## otherwise H-covered Si(001)-2×1, reaction SnH4(g) → SnH3* + H* (dissociative adsorption; SnH3 goes to the Ge atom and H to the Si atom) at the two atoms of one dimer (bare Si and bare Ge), 2.36 nm² cell
transition-state theory on ωB97M-V//r2SCAN+rVV10 results
remark: r2SCAN+rVV10 missed its lab check on barriers
log10 of the rate in s⁻¹ per unoccupied site for gas-phase reactant at 1 Torr crossing the barrier at 1000 °C: 4.4
lg(k/s⁻¹), adsorbed state → TS, at 400 °C: 11.3
lg(k/s⁻¹), adsorbed state → TS, at 600 °C: 11.5
lg(k/s⁻¹), adsorbed state → TS, at 800 °C: 11.7
lg(k/s⁻¹), adsorbed state → TS, at 1000 °C: 11.8

## clean Si(001)-(2×1), reaction PH3(g) → PH2* + H* (dissociative adsorption; PH2 goes to the Si atom and H to the Sn atom) at the two atoms of one dimer (bare Si and bare Sn), 2.36 nm² cell
transition-state theory on RPBE//r2SCAN+rVV10 results
remark: r2SCAN+rVV10 missed its lab check on barriers
log10 of the rate in s⁻¹ per unoccupied site for gas-phase reactant at 1 Torr crossing the barrier at 400 °C: -0.4
log10 of the rate in s⁻¹ per unoccupied site for gas-phase reactant at 1 Torr crossing the barrier at 600 °C: 0.2
log10 of the rate in s⁻¹ per unoccupied site for gas-phase reactant at 1 Torr crossing the barrier at 800 °C: 0.6
log10 of the rate in s⁻¹ per unoccupied site for gas-phase reactant at 1 Torr crossing the barrier at 1000 °C: 1.0
lg(k/s⁻¹), adsorbed state → TS, at 400 °C: 4.9
lg(k/s⁻¹), adsorbed state → TS, at 600 °C: 6.7

## α-cristobalite SiO2(101) with 4.9 single silanols per nm², reaction O-WCl4* + GeH4 → O-WHCl3* + GeH3Cl (ligand swap with a co-reactant; following O-H* + WCl5 → O-WCl4* + HCl; the grafted W is bonded to one O and one OH of the surface), 1.63 nm² cell
transition-state theory on RPBE//r2SCAN+rVV10 results
remark: not checked against measurements
log10 of the rate in s⁻¹ per unoccupied site for gas-phase reactant at 1 Torr crossing the barrier at 100 °C: -8.3
log10 of the rate in s⁻¹ per unoccupied site for gas-phase reactant at 1 Torr crossing the barrier at 200 °C: -5.9
log10 of the rate in s⁻¹ per unoccupied site for gas-phase reactant at 1 Torr crossing the barrier at 300 °C: -4.3
log10 of the rate in s⁻¹ per unoccupied site for gas-phase reactant at 1 Torr crossing the barrier at 400 °C: -3.2

## β-Si₃N₄(0001) slab capped with 6.0 NH₂/nm² and 6.0 NH/nm², etch step (*N)2(*NH)TiF + H2O(g) → (*N)2TiF(OH)···*NH2 (H2O adding across the Ti-N back bond (to *NH); Ti in place of the reacting Si atom), 1.50 nm² cell
transition-state theory on rev-vdW-DF2//r2SCAN+rVV10 results
remark: r2SCAN+rVV10 missed its lab check on barriers
log10 of the forward rate per vacant site (s⁻¹) from the gas at a reactant partial pressure of 1 Torr and 25 °C: -1.6
log10 of the forward rate per vacant site (s⁻¹) from the gas at a reactant partial pressure of 1 Torr and 250 °C: -0.2
log10 of the forward rate per vacant site (s⁻¹) from the gas at a reactant partial pressure of 1 Torr and 600 °C: 0.6
log₁₀[k(25 °C)/s⁻¹] for reaction from the adsorbed complex: 0.6
log₁₀[k(250 °C)/s⁻¹] for reaction from the adsorbed complex: 5.2
log₁₀[k(600 °C)/s⁻¹] for reaction from the adsorbed complex: 7.6

## Si(100)-(2×1) slab fully Cl-capped at the dimers, one Cl per dimer atom, etch step (*Si)2SiCl2 + HCl(g) → (*Si)SiCl3 + *SiH (HCl breaking the Si-Si back bond; once the site has reacted with 1 Cl2), 1.18 nm² cell
transition-state theory on HSE06-D3(BJ)//r2SCAN+rVV10 results
remark: r2SCAN+rVV10 missed its lab check on barriers; includes the strain of a crowded layer
base-10 logarithm of the forward rate per unoccupied site in s⁻¹, from the gas at 1 Torr, 25 °C: -21.4
base-10 logarithm of the forward rate per unoccupied site in s⁻¹, from the gas at 1 Torr, 250 °C: -11.2
base-10 logarithm of the forward rate per unoccupied site in s⁻¹, from the gas at 1 Torr, 600 °C: -5.6
log10 of the rate coefficient in s⁻¹ for crossing the activation barrier from the adsorbed state, 25 °C: -15.4
log10 of the rate coefficient in s⁻¹ for crossing the activation barrier from the adsorbed state, 250 °C: -4.2

## H-covered InP(001)-2×2, reaction InCH3(g) + H* → InH(CH3)* (insertion in a surface bond) at a surface P atom, one H on each dimer, 1.39 nm² cell
transition-state theory on HSE06-D3(BJ)//r2SCAN+rVV10 results
remark: not checked against measurements; a lower path may exist
log10 of the rate in s⁻¹ per unoccupied site for gas-phase reactant at 1 Torr crossing the barrier at 400 °C: 3.4
log10 of the rate in s⁻¹ per unoccupied site for gas-phase reactant at 1 Torr crossing the barrier at 550 °C: 3.4
log10 of the rate in s⁻¹ per unoccupied site for gas-phase reactant at 1 Torr crossing the barrier at 700 °C: 3.4
lg(k/s⁻¹), adsorbed state → TS, at 400 °C: 7.6
lg(k/s⁻¹), adsorbed state → TS, at 550 °C: 8.7
lg(k/s⁻¹), adsorbed state → TS, at 700 °C: 9.5

## monolayer MoS2, etch step ClF3(g) → ClF2 (near the surface, with no covalent bond to it) + F (on 1 S), where the ClF2 is held as an anion (ClF3 breaking its Cl-F bond), 1.40 nm² cell
transition-state theory on RPBE//r2SCAN+rVV10 results
remark: not checked against measurements
base-10 logarithm of the forward rate per unoccupied site in s⁻¹, from the gas at 1 Torr, 25 °C: -2.5
base-10 logarithm of the forward rate per unoccupied site in s⁻¹, from the gas at 1 Torr, 250 °C: -0.5
base-10 logarithm of the forward rate per unoccupied site in s⁻¹, from the gas at 1 Torr, 600 °C: 0.8

## H-covered (0001) surface of the 4H polytype of SiC, with bilayer steps, reaction SiH2(g) + H* → SiH3* (insertion in a surface bond) at a surface C atom at a step's edge, 2.62 nm² cell
transition-state theory on r2SCAN+rVV10 results
remark: not checked against measurements; a barrierless path may exist; a structure isn't fully relaxed
log10 of the rate in s⁻¹ per unoccupied site for gas-phase reactant at 1 Torr crossing the barrier at 1100 °C: 1.3
log10 of the rate in s⁻¹ per unoccupied site for gas-phase reactant at 1 Torr crossing the barrier at 1350 °C: 1.6
log10 of the rate in s⁻¹ per unoccupied site for gas-phase reactant at 1 Torr crossing the barrier at 1600 °C: 1.8

## SnF₄(001), ligand transfer F* + SiCl2(CH3)2 → Cl* + SiFCl(CH3)2, which hands Cl to a top Sn atom (originally bonded to 6 F), 1.65 nm² cell
transition-state theory on RPBE//r2SCAN+rVV10 results
remark: r2SCAN+rVV10 missed its lab check on barriers; a higher saddle may lie on the way
base-10 logarithm of the forward rate per unoccupied site in s⁻¹, from the gas at 1 Torr, 150 °C: -17.7
base-10 logarithm of the forward rate per unoccupied site in s⁻¹, from the gas at 1 Torr, 250 °C: -14.3
base-10 logarithm of the forward rate per unoccupied site in s⁻¹, from the gas at 1 Torr, 350 °C: -12.1

## germanium (100)-(2×1) surface, dimer dangling bonds each saturated by one H, reaction Ge-H* + AlMe3 → Ge-AlMe2* + CH4 (ligand exchange on a hydrogen-ended surface), 1.28 nm² cell
transition-state theory on r2SCAN+rVV10 results
remark: not checked against measurements
log10 of the rate in s⁻¹ per unoccupied site for gas-phase reactant at 1 Torr crossing the barrier at 100 °C: -3.1
log10 of the rate in s⁻¹ per unoccupied site for gas-phase reactant at 1 Torr crossing the barrier at 200 °C: -2.3
log10 of the rate in s⁻¹ per unoccupied site for gas-phase reactant at 1 Torr crossing the barrier at 300 °C: -1.8
log10 of the rate in s⁻¹ per unoccupied site for gas-phase reactant at 1 Torr crossing the barrier at 400 °C: -1.4
lg(k/s⁻¹), adsorbed state → TS, at 100 °C: 2.5
lg(k/s⁻¹), adsorbed state → TS, at 200 °C: 4.8

## clean (101̄0) surface of GaN, reaction N2H4(g) → NH2* + NH2* (dissociative adsorption; NH2 goes to the Ga atom and NH2 to the N atom) at two top atoms that surface each other across a trough (bare Ga and bare N), 1.32 nm² cell
transition-state theory on ωB97M-V//r2SCAN+rVV10 results
remark: r2SCAN+rVV10 missed its lab check on barriers
log10 of the rate in s⁻¹ per unoccupied site for gas-phase reactant at 1 Torr crossing the barrier at 700 °C: -2.3
log10 of the rate in s⁻¹ per unoccupied site for gas-phase reactant at 1 Torr crossing the barrier at 900 °C: -1.4
log10 of the rate in s⁻¹ per unoccupied site for gas-phase reactant at 1 Torr crossing the barrier at 1100 °C: -0.7
lg(k/s⁻¹), adsorbed state → TS, at 700 °C: -0.5
lg(k/s⁻¹), adsorbed state → TS, at 900 °C: 2.1
lg(k/s⁻¹), adsorbed state → TS, at 1100 °C: 4.0

## fluorinated monoclinic HfO2(-111), with 18.3 F per nm², ligand transfer F* + Zn(C2H5)2 → C2H5* + ZnF(C2H5), which hands C2H5 to a top Hf atom (originally bonded to 5 F and 3 O), 1.31 nm² cell
transition-state theory on RPBE//r2SCAN+rVV10 results
remark: r2SCAN+rVV10 missed its lab check on barriers; a higher saddle may lie on the way; the products lie above the transition state; the starting site has a lower form; the surface is metastable, as it has a lower form
base-10 logarithm of the forward rate per unoccupied site in s⁻¹, from the gas at 1 Torr, 150 °C: -8.6
base-10 logarithm of the forward rate per unoccupied site in s⁻¹, from the gas at 1 Torr, 250 °C: -6.8
base-10 logarithm of the forward rate per unoccupied site in s⁻¹, from the gas at 1 Torr, 350 °C: -5.6